Calculated properties

| crystal | space group | system | method | remark | result |
|---|---|---|---|---|---|
| SiO2 (amorphous, low density) | - | one He atom, at one cell's bottleneck, in a ring of 9 Si and 9 O atoms, centred 2.86 Å from the nearest atom of the undisturbed glass, closest contact He to O 2.88 Å | rev-vdW-DF2 on r2SCAN+rVV10 geometries | not checked against measurements; the glass is a bond-switching model | activation energy for permeation, from the gas phase to the top of the easiest path through the glass -0.02 eV; E_a for diffusion (highest transition state on the easiest route through the glass vs. the most stable site) 0.03 eV |
| otherwise H-covered Si(110) | - | band of the bend of SiH bonded to Ge and two Si (mixed with the bend of SiH bonded to three Si; 2 modes per cell) at the reacting site after the step Cl* + H* → HCl(g) (at two bonded surface atoms (Si-Cl and Ge-H)), 1.3 nm² cell | r2SCAN+rVV10 | the product may have lower forms | harmonic frequency ω of the band's lowest-frequency mode 613 cm⁻¹; highest harmonic frequency in the band 638 cm⁻¹ |
| HfO2 | Pca21 | chromium in an interstitial position (Cr(i)), with the pure elements as reservoirs | hybrid DFT (HSE06) | a lower state may be missing; a hybrid suits this metal reservoir poorly; not checked against measurements | formation energy with the Fermi level at midgap 2.10 eV; q minimizing the formation energy E_f(q) at E_F = E_g/2 above the VBM 3 e; defect formation energy at the valence band maximum (q = +4) -7.75 eV; defect formation energy at the valence band maximum (q = +3) -7.01 eV; defect formation energy at the valence band maximum (q = +2) -3.35 eV; defect formation energy at the valence band maximum (q = +1) 0.73 eV |
| a-InGaZnO4 at a low density of 5.53 g/cm³ | - | Zn atom (bonded to 4 O at 1.89 to 2.31 Å), defect-free, quenched sample 4 | DFT (r2SCAN) | such values missed their lab check; a learned potential made the glass | ⁶⁷Zn quadrupole coupling constant (C_Q) 37.4 MHz; η_Q 0.09 |
| Ru(0001), with a quarter layer of O in hcp hollows (2×2) | - | C atom (bonded to 2 H and 2 C; one of 2 alike) of intact adsorbed (benzene)(1,3-cyclohexadiene)ruthenium, coverage 0.99 per nm² | RPBE ΔSCF on r2SCAN+rVV10 geometries | not checked against measurements; the hole is probably overscreened in this small cell | core-level C 1s binding-energy shift (relative to C bonded to 2 H and 2 C in gaseous Ru(C6H6)(chd), after adding the adsorbate-free surface's work function) -0.31 eV |
| amorphous multicomponent oxide with In, Ga and Zn cations in a mole ratio of 4:2:3 | - | O atom (bonded to 2 In and 2 Zn; 3.94 Å from the defect) at an O vacancy holding two H (charge 0; as two H on metals; the missing O was bonded to 3 In and 1 Zn; nearest metals Zn at 2.1 Å, In at 2.2 Å, In at 2.3 Å, In at 2.5 Å and Zn at 3.1 Å) | DFT (r2SCAN) | such values missed their lab check; a learned potential made the glass | ¹⁷O QCC (C_Q) -2.07 MHz; η_Q 0.60 |
| one Cu atom filling a monovacancy 3.0 Å beneath the Mo(100) surface | - | - | RPBE on rescaled rev-vdW-DF2 geometries | the same calculation in rev-vdW-DF2 missed its lab check on pure metals | E_sub (Cu replacing Mo, solid Cu and Mo as references) 1.04 eV; E_seg (vs. equivalent site 4.6 Å deep, negative when this site is preferred) -0.23 eV |
| Al2O3 | R-3c | corundum-type structure, in biaxial tension in (10-10), equal strains in the plane, free along its normal | DFT (r2SCAN) | - | interatomic distance of the most elongated Al-O neighbor pair at 0% applied biaxial strain 1.967 Å; interatomic distance of the most elongated Al-O neighbor pair at 0.8% applied biaxial strain 1.982 Å; interatomic distance of the most elongated Al-O neighbor pair at 2% applied biaxial strain 2.005 Å; interatomic distance of the most elongated Al-O neighbor pair at 4% applied biaxial strain 2.047 Å; interatomic distance of the most elongated Al-O neighbor pair at 6% applied biaxial strain 2.094 Å; interatomic distance of the most elongated Al-O neighbor pair at 8% applied biaxial strain 2.149 Å |